Calculated properties

| crystal | case | theory | remark | result |
|---|---|---|---|---|
| calcium- and titanium-codoped wurtzite GaN, with 16.7% and 16.7% of cation sites occupied, respectively | (0001) film, biaxial strain ε = -2%, one quasi-random cation arrangement in a Ga32Ca8Ti8N48 cell | r2SCAN meta-GGA | not checked against measurements | static permittivity perpendicular to c (at fixed strain) 11.31; static permittivity along c (at fixed strain) 13.43 |
| amorphous HfO2 with 6.7×10¹⁴ OH/cm² | reaction [C6H13S]* + HfCl4 → Cl* + [C6H13S]HfCl3 at a full inhibitor layer of hexanethiol (bound by HexSH + OH* → C6H13S* + H2O; 4.2 per nm²), less one molecule per cell,, A = 1.19 nm² per cell | rev-vdW-DF2//r2SCAN+rVV10 | not checked against measurements; one patch of a glass that a learned potential made; the separated products may be too high | reaction energy (from the separated reactants to the separated products) 0.36 eV |
| gaseous NiO2 | name: nickel dioxide | PBE0-D3(BJ)//ωB97X-D3(BJ) | not checked against measurements; a ground state's spin is unsure | vertical ionization energy 10.86 eV; vertical electron affinity 3.03 eV; adiabatic electron affinity 3.20 eV |
| HfF4(100) | top Hf atom (originally bonded to 6 F) carrying 2 acnac (the surface has 2 F fewer; acnac = 4-iminopent-2-en-2-olate), 1.52 nm² cell | r2SCAN+rVV10 | a state may be metastable | Bader charge of the Hf atom 2.84 e; total Bader charge of the ligands -1.04 e; outward displacement of the Hf atom 0.24 Å; length of the Hf atom's shortest bond to the surface 2.09 Å; number of the Hf atom's remaining bonds to the surface 5 |